First-principles data

TiFe₂La₂Ca₂KSbO₁₂ (No. 2) by r²SCAN -> Wulff-averaged surface energy 0.28 J/m², dominant facet family's share of the equilibrium crystal shape (ECS) area 82 %, flatness of the minimum-surface-energy crystal shape 7.92, elongation of the Wulff shape 1.05, Wulff crystal sphericity 0.48
Pr₃CsCTe₃ (No. 176) by r²SCAN+rVV10 -> Wulff-averaged surface energy 0.26 J/m², dominant facet family's share of the equilibrium crystal shape (ECS) area 81 %, flatness of the minimum-surface-energy crystal shape 1, elongation of the Wulff shape 3.06, Wulff crystal sphericity 0.80, formation energy ΔEf for a 5 nm crystallite -1.180 eV per atom
NaY3Si4 (Pmmn) by r²SCAN -> Wulff-averaged surface energy 0.54 J/m², dominant facet family's share of the equilibrium crystal shape (ECS) area 64 %, flatness of the minimum-surface-energy crystal shape 3.38, elongation of the Wulff shape 1.26, Wulff crystal sphericity 0.68, formation energy ΔEf for a 5 nm crystallite -0.552 eV per atom
LiSc7Ta4WC9F6 (Cm) by r²SCAN -> Wulff-averaged surface energy 0.55 J/m², dominant facet family's share of the equilibrium crystal shape (ECS) area 72 %, flatness of the minimum-surface-energy crystal shape 5.75, elongation of the Wulff shape 1, Wulff crystal sphericity 0.55, formation energy ΔEf for a 5 nm crystallite -1.694 eV per atom
CsBO2 (Pnma) by r²SCAN+rVV10 -> Wulff-averaged surface energy 0.38 J/m², dominant facet family's share of the equilibrium crystal shape (ECS) area 44 %, flatness of the minimum-surface-energy crystal shape 1.43, elongation of the Wulff shape 1.98, Wulff crystal sphericity 0.82, formation energy ΔEf for a 5 nm crystallite -2.367 eV per atom
YTh5 (P-3m1) by LDA -> Wulff-averaged surface energy 1.23 J/m², dominant facet family's share of the equilibrium crystal shape (ECS) area 40 %, flatness of the minimum-surface-energy crystal shape 1.2, elongation of the Wulff shape 1, Wulff crystal sphericity 0.92, formation energy ΔEf for a 5 nm crystallite 0.302 eV per atom
Sc₃AsSe (No. 129) by r²SCAN -> Wulff-averaged surface energy 0.65 J/m², dominant facet family's share of the equilibrium crystal shape (ECS) area 52 %, flatness of the minimum-surface-energy crystal shape 2.15, elongation of the Wulff shape 1, Wulff crystal sphericity 0.81, formation energy ΔEf for a 5 nm crystallite -1.258 eV per atom
rutile TiO2 (P42/mnm) by r²SCAN -> Wulff-averaged surface energy 0.98 J/m², dominant facet family's share of the equilibrium crystal shape (ECS) area 46 %, flatness of the minimum-surface-energy crystal shape 1, elongation of the Wulff shape 1.61, Wulff crystal sphericity 0.91, formation energy ΔEf for a 5 nm crystallite -3.229 eV per atom [experiment: mean surface energy = 2.2 J/m² (rutile, surface enthalpy)]
Ir₆Y₇ (No. 139) by r²SCAN -> Wulff-averaged surface energy 1.22 J/m², dominant facet family's share of the equilibrium crystal shape (ECS) area 40 %, flatness of the minimum-surface-energy crystal shape 1.61, elongation of the Wulff shape 1, Wulff crystal sphericity 0.88, formation energy ΔEf for a 5 nm crystallite -0.600 eV per atom
Zr₉In₃N₁₀ (No. 164) by r²SCAN -> Wulff-averaged surface energy 0.66 J/m², dominant facet family's share of the equilibrium crystal shape (ECS) area 74 %, flatness of the minimum-surface-energy crystal shape 5.33, elongation of the Wulff shape 1, Wulff crystal sphericity 0.58, formation energy ΔEf for a 5 nm crystallite -1.482 eV per atom
Au₇Sr₄ (No. 10) by r²SCAN+rVV10 -> Wulff-averaged surface energy 0.78 J/m², dominant facet family's share of the equilibrium crystal shape (ECS) area 28 %, flatness of the minimum-surface-energy crystal shape 1.54, elongation of the Wulff shape 1.08, Wulff crystal sphericity 0.91, formation energy ΔEf for a 5 nm crystallite -0.558 eV per atom
Mo₂WK₂O₁₀ (No. 19) by r²SCAN+U+rVV10 -> Wulff-averaged surface energy 0.39 J/m², dominant facet family's share of the equilibrium crystal shape (ECS) area 63 %, flatness of the minimum-surface-energy crystal shape 1.25, elongation of the Wulff shape 1.86, Wulff crystal sphericity 0.84, formation energy ΔEf for a 5 nm crystallite -2.070 eV per atom
Sn₂Hf₅N₄ (No. 187) by r²SCAN -> Wulff-averaged surface energy 0.83 J/m², dominant facet family's share of the equilibrium crystal shape (ECS) area 62 %, flatness of the minimum-surface-energy crystal shape 3.11, elongation of the Wulff shape 1, Wulff crystal sphericity 0.72, formation energy ΔEf for a 5 nm crystallite -1.276 eV per atom
cubic V₂AlO₄, face: (2 1 1) by r²SCAN -> Wulff-averaged surface energy 1.98 J/m², flatness of the minimum-surface-energy crystal shape 1, elongation of the Wulff shape 1, Wulff crystal sphericity 0.96, formation energy ΔEf for a 5 nm crystallite -2.675 eV per atom
ThGd₂CaS₆ (No. 31) by r²SCAN -> Wulff-averaged surface energy 0.68 J/m², flatness of the minimum-surface-energy crystal shape 1.66
Ta₄S₉ (No. 51) by r²SCAN+rVV10 -> Wulff-averaged surface energy 0.39 J/m², dominant facet family's share of the equilibrium crystal shape (ECS) area 53 %, flatness of the minimum-surface-energy crystal shape 2.2, elongation of the Wulff shape 1.8, Wulff crystal sphericity 0.74, formation energy ΔEf for a 5 nm crystallite -1.027 eV per atom
D022 Al₃V by r²SCAN -> Wulff-averaged surface energy 1.80 J/m², flatness of the minimum-surface-energy crystal shape 1, elongation of the Wulff shape 1.08, Wulff crystal sphericity 0.91, formation energy ΔEf for a 5 nm crystallite -0.123 eV per atom
CsTa10Nb4W12S4 (P4/mmm) by r²SCAN -> Wulff-averaged surface energy 0.63 J/m², dominant facet family's share of the equilibrium crystal shape (ECS) area 81 %, flatness of the minimum-surface-energy crystal shape 8.16, elongation of the Wulff shape 1, Wulff crystal sphericity 0.48
Cu₂CaO₄ (No. 131) by r²SCAN (remark: with most of the surface rearranged) -> Wulff-averaged surface energy 0.69 J/m², dominant facet family's share of the equilibrium crystal shape (ECS) area 38 %, flatness of the minimum-surface-energy crystal shape 1, elongation of the Wulff shape 1.44, Wulff crystal sphericity 0.91, formation energy ΔEf for a 5 nm crystallite -1.291 eV per atom
Sr₅CsN₁₀ (No. 123) by r²SCAN+rVV10 -> Wulff-averaged surface energy 0.31 J/m², dominant facet family's share of the equilibrium crystal shape (ECS) area 57 %, flatness of the minimum-surface-energy crystal shape 2.67, elongation of the Wulff shape 1, formation energy ΔEf for a 5 nm crystallite -0.582 eV per atom
Li2W2O7 (P21/c) by r²SCAN (remark: with most of the surface rearranged) -> Wulff-averaged surface energy 0.44 J/m², dominant facet family's share of the equilibrium crystal shape (ECS) area 25 %, flatness of the minimum-surface-energy crystal shape 1.07, elongation of the Wulff shape 1.27, Wulff crystal sphericity 0.88, formation energy ΔEf for a 5 nm crystallite -2.306 eV per atom
Ir₁₀Sc₂NaCsGe₄ (No. 123) by r²SCAN -> Wulff-averaged surface energy 0.72 J/m², dominant facet family's share of the equilibrium crystal shape (ECS) area 69 %, flatness of the minimum-surface-energy crystal shape 4.32, elongation of the Wulff shape 1, Wulff crystal sphericity 0.66, formation energy ΔEf for a 5 nm crystallite -0.273 eV per atom
Nb₈TlP₄Se₈ (No. 187) by r²SCAN+rVV10 -> Wulff-averaged surface energy 0.43 J/m², dominant facet family's share of the equilibrium crystal shape (ECS) area 73 %, flatness of the minimum-surface-energy crystal shape 6.07, elongation of the Wulff shape 1, Wulff crystal sphericity 0.58, formation energy ΔEf for a 5 nm crystallite -0.889 eV per atom
CuY₆Cs₅Se₁₂ (No. 150) by r²SCAN+rVV10 -> Wulff-averaged surface energy 0.37 J/m², dominant facet family's share of the equilibrium crystal shape (ECS) area 59 %, flatness of the minimum-surface-energy crystal shape 2.66, elongation of the Wulff shape 1, Wulff crystal sphericity 0.76, formation energy ΔEf for a 5 nm crystallite -1.813 eV per atom
Mo₃W₂₅GeAs (No. 99) by r²SCAN -> Wulff-averaged surface energy 1.49 J/m², dominant facet family's share of the equilibrium crystal shape (ECS) area 70 %, flatness of the minimum-surface-energy crystal shape 4.45, elongation of the Wulff shape 1, Wulff crystal sphericity 0.63, formation energy ΔEf for a 5 nm crystallite 0.272 eV per atom
Ta₄TiAlLa₄TlO₂₀ (No. 2) by r²SCAN -> Wulff-averaged surface energy 0.26 J/m², dominant facet family's share of the equilibrium crystal shape (ECS) area 83 %, flatness of the minimum-surface-energy crystal shape 9.27, elongation of the Wulff shape 1.02, Wulff crystal sphericity 0.45
RuBa₃O₅ (No. 123) by r²SCAN -> Wulff-averaged surface energy 0.62 J/m², dominant facet family's share of the equilibrium crystal shape (ECS) area 44 %, flatness of the minimum-surface-energy crystal shape 1.44, elongation of the Wulff shape 1, formation energy ΔEf for a 5 nm crystallite -2.306 eV per atom
Na₅TlC₁₂(BH₄)₂ (No. 164) by r²SCAN+rVV10 -> Wulff-averaged surface energy 0.46 J/m², dominant facet family's share of the equilibrium crystal shape (ECS) area 73 %, flatness of the minimum-surface-energy crystal shape 6.48, elongation of the Wulff shape 1, formation energy ΔEf for a 5 nm crystallite -0.086 eV per atom
orthorhombic Mo₃Lu₂O₁₂ by r²SCAN (remark: with most of the surface rearranged) -> Wulff-averaged surface energy 0.51 J/m², dominant facet family's share of the equilibrium crystal shape (ECS) area 41 %, flatness of the minimum-surface-energy crystal shape 1.3, elongation of the Wulff shape 1.1, formation energy ΔEf for a 5 nm crystallite -2.614 eV per atom
Th₄Te₅ (No. 87), face: (0 0 1) by r²SCAN -> Wulff-averaged surface energy 0.51 J/m², dominant facet family's share of the equilibrium crystal shape (ECS) area 59 %, flatness of the minimum-surface-energy crystal shape 1, elongation of the Wulff shape 1.19, Wulff crystal sphericity 0.84, formation energy ΔEf for a 5 nm crystallite -1.157 eV per atom
Zr₄KN₅ (No. 166) by PBEsol -> Wulff-averaged surface energy 0.95 J/m², dominant facet family's share of the equilibrium crystal shape (ECS) area 56 %, flatness of the minimum-surface-energy crystal shape 2.28, elongation of the Wulff shape 1, Wulff crystal sphericity 0.75, formation energy ΔEf for a 5 nm crystallite -1.504 eV per atom
Nb₈Ca₃CsO₁₆ (No. 13) by r²SCAN -> Wulff-averaged surface energy 0.72 J/m², dominant facet family's share of the equilibrium crystal shape (ECS) area 69 %, flatness of the minimum-surface-energy crystal shape 4.03, elongation of the Wulff shape 1.05, Wulff crystal sphericity 0.65, formation energy ΔEf for a 5 nm crystallite -2.715 eV per atom